amorphous In-Zn oxide (In:Zn = 5:1), O atom (bonded to 3 In and 1 Zn; 3.33 Å from the defect) at an O vacancy holding two H (charge 0; as two H on metals; the missing O was bonded to 3 In; nearest metals In at 1.8 Å, In at 2.2 Å, In at 2.3 Å, In at 3.1 Å and In at 3.3 Å); HSE06 on r2SCAN geometries (remark: such values missed their lab check; a learned potential made the glass; includes a lasting rearrangement of the glass); ¹⁷O C_Q: 2.41 MHz
amorphous SiO2 surface with F at an areal density of 4.1 atoms/nm², N atom (bonded to 2 C, and to Si of the surface) of intact adsorbed 1,2,4-triazole, coverage 0.69 per nm²; r2SCAN on r2SCAN+rVV10 geometries (remark: one small patch, and a learned potential made the glass; the surface is metastable, as it has a lower form); Bader atomic charge q(N) in the electronic ground state: -1.39 e; Bader charge on N in the core-hole state, including the charge of the hole: -1.21 e; gain in QTAIM electron population of the adsorbate due to the core hole (exaggerates the charge transfer): 0.12
amorphous InGaO_x (In/Ga = 1/1), In atom (bonded to 6 O at 2.01 to 2.56 Å), defect-free, quenched sample 7; LAK on r2SCAN geometries (remark: such values missed their lab check, which had only other elements; a learned potential made the glass); QCC C_Q for In-115: -497 MHz
Si DB (back bonds: 2 Ge, 1 Si) near the HfO2/SiO2/Si0.75Ge0.25(001) interface (Si0.75Ge0.25 pseudomorphic to Si), 0.6 Å into the Si0.75Ge0.25 from interface 4, the lower (001) face of Si0.75Ge0.25 against SiO2, total charge -1, reaction: Si-H → bare Si + H in a nearby bond; HISS (remark: one path at one site in one model; the bonds that change differ from those named; the same calculation in HSE06 missed its lab check); energy of the transition state relative to the neutral passivated site alone and an electron at the conduction edge of Si0.75Ge0.25: 2.88 eV; energy of the final state relative to the neutral passivated site alone and an electron at the conduction edge of Si0.75Ge0.25: 2.27 eV
gas-phase ligand-exchange reaction Ga(CH3)2F + Al(CH3)3 → Ga(CH3)3 + Al(CH3)2F; ωB97X-D3(BJ); reacting Ga-F bond length in reactant 1: 1.78 angstrom; Mayer bond order of the first reactant's reacting gallium–fluorine bond: 0.93; Hirshfeld partial charge on the Ga atom of the first reactant: 0.59 e; reacting Al-C bond distance in reactant 2: 1.96 angstrom; Al–C Mayer bond order in the second reactant (reacting bond): 1.05; net atomic charge of Al in the second reactant from Hirshfeld analysis: 0.59 e
beta-silicon nitride (space group P63/m, #176), substitutional K impurity at the Si site (K_Si), charge -3, K relaxed off the site, like an interstitial beside a vacancy, no free-carrier scattering, 1e20 defects/cm³; PBEsol (partly with r2SCAN force constants) + T-matrix and Boltzmann transport (remark: the same calculation in r2SCAN missed its lab check on dopants that give free carriers; the defect's scattering is probably a little low; this method makes the pure crystal's conductivity far too high; rough, as a distortion around the defect is nearly unstable); 300 K lattice thermal conductivity k⊥c: 51.8 W/m-K; κL ∥ c at 300 K: 86.3 W/m-K
gallium dangling bond back-bonded to three arsenic atoms near the interface of Al2O3 with the (110) surface of In0.5Ga0.5As, 1.2 Å into the In0.5Ga0.5As from interface 1, the upper (110) face of In0.5Ga0.5As against Al2O3, total charge 0, reaction: Ga-H + H2O → Ga-OH + H2; HISS (remark: one path at one site in one model; not checked against measurements); forward barrier height: 0.89 eV
gaseous YCl3(thf), name: trichloro(tetrahydrofuran)yttrium; binary-encounter-Bethe (BEB) theory on Hartree-Fock orbitals with an ωB97M-V threshold (remark: not checked against measurements); ⟨σ_ion v⟩ for Maxwellian electrons at kT_e = 2 eV: 3.8e-16 m³/s; ⟨σ_ion v⟩ for Maxwellian electrons at kT_e = 3 eV: 3.8e-15 m³/s; ⟨σ_ion v⟩ for Maxwellian electrons at kT_e = 5 eV: 2.8e-14 m³/s; ⟨σ_ion v⟩ for Maxwellian electrons at kT_e = 10 eV: 1.6e-13 m³/s
gaseous Hf(NH2)3(NMe2), name: triamido(dimethylamido)hafnium; binary-encounter-Bethe (BEB) theory on G0W0 levels//ωB97X-D3(BJ) (remark: not checked against measurements); ⟨σ_ion v⟩ for Maxwellian electrons at kT_e = 2 eV: 9.8e-16 m³/s; ⟨σ_ion v⟩ for Maxwellian electrons at kT_e = 3 eV: 6.5e-15 m³/s; ⟨σ_ion v⟩ for Maxwellian electrons at kT_e = 5 eV: 3.6e-14 m³/s; ⟨σ_ion v⟩ for Maxwellian electrons at kT_e = 10 eV: 1.7e-13 m³/s
gaseous Cu(OMe)2, name: dimethoxocopper; G0W0@ωB97X-D3(BJ)//ωB97X-D3(BJ) (remark: not checked against measurements); binding energy of occupied level 1, counted from the highest, with levels of like energy grouped: 9.4 eV; binding energy of occupied level 2, counted from the highest, with levels of like energy grouped: 9.8 eV; binding energy of occupied level 3, counted from the highest, with levels of like energy grouped: 10.0 eV; binding energy of occupied level 4, counted from the highest, with levels of like energy grouped: 10.7 eV; binding energy of occupied level 5, counted from the highest, with levels of like energy grouped: 10.8 eV; binding energy of occupied level 6, counted from the highest, with levels of like energy grouped: 11.0 eV
bare Cu(110), Co atom (in C6H5CoO; bonded to 6 C, and to 4 Cu of the surface) of the adsorbed product of the step CoCp(CO)2 → Co(C5H5)(CO)* + CO*, coverage 0.93 per nm²; r2SCAN ΔSCF on r2SCAN+rVV10 geometries (remark: its lab check passed, but had no case like this; its calibration, in a metal, may not carry over; the product may have lower forms; less sure for a transition metal in a compound); Co 2p3/2 BE (vs. EF, one-point calibration to experiment): 778.39 eV
reactant complex (RC) for the ligand-exchange reaction NiHCl + AlH3 → NiH2 + AlH2Cl in the gas phase, triplet; ωB97X-D3(BJ); S − S(separated reactants) at 298 K and 1 bar: -146.4 J/(mol K); length of the extra nickel-aluminum bond connecting the two reaction partners: 2.46 angstrom; Mayer bond order (MBO) of the additional Ni–Al bond linking the reactants: 0.48; length of the extra hydrogen-aluminum bond connecting the two reaction partners: 1.76 angstrom; Mayer bond order (MBO) of the additional H–Al bond linking the reactants: 0.46; Hirshfeld partial charge summed over the first reactant's atoms: 0.00 e
bare Pt(111), surface Pt atom (bonded to H and 9 Pt; 0.1 Å above the adsorbate-free surface's top heavy atom) beside reacted AsH3 (split into As (on Pt) and 3 × H (on Pt)), coverage 0.94 per nm²; PBEsol ΔSCF on r2SCAN+rVV10 geometries (remark: its lab check passed, but had no case like this; other products may be lower); Pt 4f7/2 BE (vs. EF, one-point calibration to experiment): 71.51 eV; Pt 4f7/2 binding energy shift relative to the substrate peak: 0.45 eV
a single Fe adatom on Ir(100); transition-state theory on RPBE with r2SCAN+rVV10's prefactor (remark: the same calculation in r2SCAN+rVV10 missed its lab check on barriers; the prefactor is assumed, and may be tenfold off); surface exchange rate per path for the adatom at 25 °C: 1.8e-09 s⁻¹; surface exchange rate per path for the adatom at 100 °C: 3.6e-05 s⁻¹; surface exchange rate per path for the adatom at 250 °C: 2.9 s⁻¹; surface exchange rate per path for the adatom at 400 °C: 1500 s⁻¹
the reaction SiH3CH3* → CH3* + SiH3* on Ni/Si-terminated NiSi(111) precovered with 0.6 iPr-dad per nm², 1.54 nm² cell, iPr-dad: 1,4-diisopropyl-1,4-diazabutadiene; harmonic transition-state theory on RPBE//rev-vdW-DF2 (remark: a lower path, on which other bonds change too, may exist); base-10 logarithm of the per-site reverse rate constant in s⁻¹ at 300 °C and unit coverages: -14.2; common logarithm of the reaction probability per surface collision from the gas phase at 300 °C, layer blocking not included: -21.7
bare Al(111) surface, ordered monolayer of the thiol C6HF5S (R-SH → RS* + ½ H2, R = pentafluorophenyl), 2.9 molecules per nm², 1 per cell; BEEF-vdW on rev-vdW-DF2 geometries (remark: not checked against measurements); substrate workfunction (WF) before SAM deposition: 4.25 eV
AlN(10-10), with one F on each top Al and one H on each top N, Cl atom (in BCl2; bonded to B; one of 2 alike) of reacted BCl3 (split into BCl2F (with F from the slab, with no bond to the surface) and Cl (on Al)), coverage 1.08 per nm²; r2SCAN ΔSCF on r2SCAN+rVV10 geometries (remark: not checked against measurements; other products may be lower); Cl 2p3/2 core-electron binding energy shift (ΔCEBE) relative to Cl bound to B in an isolated BCl3 molecule: -0.46 eV; initial-state contribution to the Cl 2p3/2 core-level shift relative to Cl bonded to B in gas-phase BCl3: 0.19 eV; final-state contribution to the Cl 2p3/2 core-level shift relative to Cl bonded to B in gas-phase BCl3: -0.65 eV
orthorhombic RhSi (rhodium silicide) (space group Pnma, #62), Rh randomly substituted for Si, 12.0 per 100 lattice sites, or 24% of the Si sites; PBEsol (remark: the lattice partly rebuilt itself on relaxing; a cell changed shape, which a film might not allow; not fully relaxed); density of states at the Fermi level: 0.59 states/(eV atom)
the reaction Ti(CH3)Cl3* + Si* → Ti(CH3)Cl2* + SiCl* on Si-terminated C54-TiSi2(111) precovered with 8.8 Si per nm², 1.36 nm² cell; harmonic transition-state theory on r2SCAN+rVV10//rev-vdW-DF2 (remark: the same calculation in rev-vdW-DF2 missed its lab check on clean surfaces' barriers; the barrier may be too low, as DFT didn't follow the whole path; DFT didn't follow the whole path; may be too fast, as any rise to the separated fragments isn't counted); log10 of the site-normalized forward rate constant in s⁻¹ at unit coverages, 200 °C: 9.4; log10 of the site-normalized forward rate constant in s⁻¹ at unit coverages, 300 °C: 10.0; log10 of the site-normalized forward rate constant in s⁻¹ at unit coverages, 400 °C: 10.4
gas-phase ion-pair formation e⁻ + W(O)Et4 → W(O)Et3⁺ + C2H5⁻ + e⁻; PBE0-D3(BJ)//ωB97X-D3(BJ) (remark: not checked against measurements); 0 K thermochemical limit for the reaction: 8.24 eV
amorphous Ga-Zn oxide (Ga:Zn = 2:1), O atom (bonded to 2 Ga and 1 Zn; 3.36 Å from the defect) (the higher in coupling of 2 such) at an O vacancy with two H 3.4 and 5.8 Å away (charge +2; as one H on metal and a hydroxyl; the missing O was bonded to 2 Ga and 1 Zn; the metals nearest to the vacant site are Ga at 1.7 Å, Ga at 2.0 Å, Zn at 2.2 Å, Ga at 3.3 Å and Zn at 3.4 Å); r²SCAN (remark: such values missed their lab check; a learned potential made the glass; includes a lasting rearrangement of the glass); ¹⁷O C_Q: 6.13 MHz; ηQ: 0.37
hydrogen-passivated Si(100)-2×1 surface with one H bonded to each dimer Si atom, reaction Si-H* + AlH3(NMe3) → Si-AlH2(NMe3)* + H2 (ligand exchange on a hydrogen-ended surface), 1.18 nm² cell; r2SCAN+rVV10 (remark: its k-points omit Γ, so the gap may be too wide); position of the reacted slab's lowest empty electronic state relative to E_vac after release of any product gas: -2.57 eV
thermal ALD of IrAl on Al/Ir-terminated IrAl(110) from Ir(EtCp)(cod), then Al(CH3)2Cl, then H2, doses: 10 Pa for 2 s then 100 Pa for 10 s then 100 Pa for 10 s, with 5 s purges, cod: 1,5-cyclooctadiene; a mean-field microkinetic model on r2SCAN+rVV10//rev-vdW-DF2 (worse than guessing on published processes) (remark: this model missed its lab check; the model has no sink for the precursor's carbon, so any that stays limits growth; saturation is unsure, as dense layers rebuild the surface; no growth of IrAl; that may be false, as this functional puts deposition too far uphill); net Al loading per cycle at T = 200 °C: 0.00 atoms/nm²; net Ir loading per cycle at T = 200 °C: 0.011 atoms/nm²
O vacancy near the amorphous ZrO2/amorphous SiO2 interface, 0.6 Å into the amorphous ZrO2 from interface 2, at a site bonded to 1 Si + 2 Zr; HISS (remark: one site in one model; the glass itself may hold the carrier; includes a wider rearrangement of the stack; not converged with the cell's size; the same calculation in HSE06 missed its lab check); trap energy ET − EV for the 0/-1 transition, with respect to the a-ZrO2 valence band: 5.41 eV; trap energy ET − EV for the -1/-2 transition, with respect to the a-ZrO2 valence band: 5.71 eV